Simulation summary

When SiGe (F-43m) with B on 0.926% of the Ge sites (2.2×10²⁰ cm⁻³) (ordered alloy, periodic array of neutral dopants, at the undoped r2SCAN lattice, no spin-orbit coupling) is calculated with LAK on r2SCAN geometries (remark: not checked against measurements), the number of free holes per dopant is 1.
We ran LAK on r2SCAN geometries on heavily In-doped Si3Ge (P-4m2) with 0.694% substitution on the Si sublattice (2.5×10²⁰ cm⁻³) (ordered alloy, periodic array of neutral dopants, site beside 2 Si and 2 Ge, at the undoped r2SCAN lattice, site symmetry mm2, no spin-orbit coupling) (remark: not checked against measurements; another form is close in energy, and other methods may prefer it) and found that its number of free holes per dopant is 1.
We ran TASK on r2SCAN+rVV10 geometries on 2H-MoSe2 (P63/mmc) with 12.5% of the Mo atoms replaced by Ta (2.0×10²¹ cm⁻³) (layered bulk, neutral dopants in a periodic supercell, undoped r2SCAN+rVV10 lattice parameters, without SOC) (remark: not checked against measurements) and found that its number of free holes per dopant is 1.
When 2H-MoTe2 (P63/mmc) with 12.5% of the Mo atoms replaced by Ta (1.6×10²¹ cm⁻³) (layered bulk, neutral dopants in a periodic supercell, undoped r2SCAN+rVV10 lattice parameters, without SOC) is calculated with r2SCAN on r2SCAN+rVV10 geometries (remark: not checked against measurements), the number of free holes per dopant is 1.
When 3C-SiC (F-43m) with B on 6.25% of the C sites (3.0×10²¹ cm⁻³) (periodic array of neutral dopants, at the undoped r2SCAN lattice, no spin-orbit coupling) is calculated with LAK on r2SCAN geometries (remark: not checked against measurements), the number of free holes per dopant is 1.
When InP:C (F-43m, N_C = 3.1×10²⁰ cm⁻³, 1.56% of P sites) (ordered neutral dopants, r2SCAN+rVV10 lattice parameters of the pristine host, spin-orbit coupling neglected) is calculated with DFT (r2SCAN) (remark: not checked against measurements), the number of free holes per dopant is 1.
We ran LAK on r2SCAN geometries on B-doped 3C-SiC (F-43m) with 3.12% of the Si sites substituted (1.5×10²¹ cm⁻³) (neutral dopants on a regular lattice, r2SCAN cell of the dopant-free crystal, SOC off) (remark: not checked against measurements) and found that its number of free holes per dopant is 1.
We ran LAK on r2SCAN+rVV10 geometries on 2H-stacked WS2 (P63/mmc) in which tantalum substitutes for 2% of the tungsten atoms (impurity density 3.7×10²⁰ cm⁻³) (layered bulk, neutral dopants in a periodic supercell, undoped r2SCAN+rVV10 lattice parameters, without SOC) (remark: not checked against measurements) and found that its number of free holes per dopant is 1.
We ran r2SCAN on r2SCAN+rVV10 geometries on 2H-MoSe2 (P63/mmc) with 12.5% of the Mo atoms replaced by Nb (2.0×10²¹ cm⁻³) (layered bulk, neutral dopants in a periodic supercell, undoped r2SCAN+rVV10 lattice parameters, without SOC) (remark: not checked against measurements) and found that its number of free holes per dopant is 1.
When 2H-stacked WSe2 (P63/mmc) in which arsenic substitutes for 1% of the selenium atoms (impurity density 3.2×10²⁰ cm⁻³) (layered bulk, neutral dopants in a periodic supercell, undoped r2SCAN+rVV10 lattice parameters, without SOC) is calculated with LAK on r2SCAN+rVV10 geometries (remark: not checked against measurements), the number of free holes per dopant is 1.
We ran HSE06 on r2SCAN geometries on SiGe:In (F-43m, N_In = 7.3×10²⁰ cm⁻³, 3.12% of Ge sites) (periodically doped ordered alloy, neutral impurities, r2SCAN cell parameters from before doping, excluding SOC) (remark: not checked against measurements) and found that its number of free holes per dopant is 1 and its calculated band gap of the undoped host is 1.091 eV.
We ran LAK on r2SCAN geometries on Al-doped 3C-SiC (F-43m) with 3.7% of the Si sites substituted (1.8×10²¹ cm⁻³) (neutral dopants on a regular lattice, r2SCAN cell of the dopant-free crystal, SOC off) (remark: not checked against measurements) and found that its number of free holes per dopant is 1.
We ran DFT (r2SCAN) on SiGe:Ga (F-43m, N_Ga = 2.2×10²⁰ cm⁻³, 0.926% of Ge sites) (periodically doped ordered alloy, neutral impurities, r2SCAN cell parameters from before doping, excluding SOC) (remark: not checked against measurements) and found that its number of free holes per dopant is 1.
We ran TASK on r2SCAN geometries on B-doped 3C-SiC (F-43m) with 3.7% of the Si sites substituted (1.8×10²¹ cm⁻³) (neutral dopants on a regular lattice, r2SCAN cell of the dopant-free crystal, SOC off) (remark: not checked against measurements) and found that its number of free holes per dopant is 1.
We ran TASK on r2SCAN geometries on silicon (space group Fd-3m) substitutionally doped with gallium to 9.2×10²⁰ atoms/cm³ (1.85 atomic percent) (neutral dopants on a regular lattice, r2SCAN cell of the dopant-free crystal, SOC off) (remark: not checked against measurements) and found that its number of free holes per dopant is 1.
We ran LAK on r2SCAN+rVV10 geometries on 2H-WS2 (P63/mmc) with 12.5% of the W atoms replaced by Nb (2.3×10²¹ cm⁻³) (layered bulk, neutral dopants in a periodic supercell, undoped r2SCAN+rVV10 lattice parameters, without SOC) (remark: not checked against measurements) and found that its number of free holes per dopant is 1.
We ran LAK on r2SCAN geometries on SiGe:B (F-43m, N_B = 3.7×10²⁰ cm⁻³, 1.56% of Ge sites) (periodically doped ordered alloy, neutral impurities, r2SCAN cell parameters from before doping, excluding SOC) (remark: not checked against measurements) and found that its number of free holes per dopant is 1.
We ran r2SCAN on r2SCAN+rVV10 geometries on 2H-stacked MoS2 (P63/mmc) in which tantalum substitutes for 2% of the molybdenum atoms (impurity density 3.7×10²⁰ cm⁻³) (layered bulk, neutral dopants in a periodic supercell, undoped r2SCAN+rVV10 lattice parameters, without SOC) (remark: not checked against measurements) and found that its number of free holes per dopant is 1.
When InAs:Si (F-43m, N_Si = 6.6×10²⁰ cm⁻³, 3.7% of As sites) (ordered neutral dopants, r2SCAN+rVV10 lattice parameters of the pristine host, spin-orbit coupling neglected) is calculated with DFT (r2SCAN) (remark: not checked against measurements), the number of free holes per dopant is 1.
When Si3Ge (P-4m2) at a substitutional Ga doping level of 1.5×10²¹/cm³ (12.5% of Ge positions) (periodically doped ordered alloy, neutral impurities, r2SCAN cell parameters from before doping, excluding SOC) is calculated with TASK on r2SCAN geometries (remark: not checked against measurements), the number of free holes per dopant is 1.
When GaAs:Mg (F-43m, N_Mg = 3.4×10²⁰ cm⁻³, 1.56% of Ga sites) (neutral dopants on a regular lattice, r2SCAN cell of the dopant-free crystal, SOC off) is calculated with DFT (r2SCAN) (remark: not checked against measurements), the number of free holes per dopant is 1.
We ran HSE06 on r2SCAN geometries on InAs (space group F-43m) doped with Mg to 1.1×10²¹ cm⁻³ (6.25% substitution of In) (ordered neutral dopants, r2SCAN+rVV10 lattice parameters of the pristine host, spin-orbit coupling neglected) (remark: not checked against measurements) and found that its number of free holes per dopant is 1 and its calculated band gap of the undoped host is 0.377 eV.
When 2H-WS2 (P63/mmc) with 12.5% of the W atoms replaced by Ta (2.3×10²¹ cm⁻³) (layered bulk, neutral dopants in a periodic supercell, undoped r2SCAN+rVV10 lattice parameters, without SOC) is calculated with r2SCAN on r2SCAN+rVV10 geometries (remark: not checked against measurements), the number of free holes per dopant is 1.
When 2H-WSe2 (P63/mmc) with 6.25% of the Se atoms replaced by P (2.0×10²¹ cm⁻³) (layered bulk, neutral dopants in a periodic supercell, undoped r2SCAN+rVV10 lattice parameters, without SOC) is calculated with LAK on r2SCAN+rVV10 geometries (remark: not checked against measurements), the number of free holes per dopant is 1.